InGaZnO₄ (amorphous, low density, 5.53 g/cm³), In atom (bonded to 4 O; to 5 O without the defect; 2.60 Å from the defect) at an O vacancy (charge 0; the missing O was bonded to 3 In and 1 Ga; nearest metals In at 1.7 Å, Ga at 1.8 Å, In at 2.4 Å, In at 2.6 Å and Zn at 3.3 Å); r²SCAN (remark: not checked against measurements; a learned potential made the glass; with the core hole its sign may differ); In 1s XPS binding energy shift (initial-state approximation) referenced to the mean of all In sites in the defect-free film: 0.22 eV; In 1s BE shift (initial state only, same atom, defective minus pristine): 0.10 eV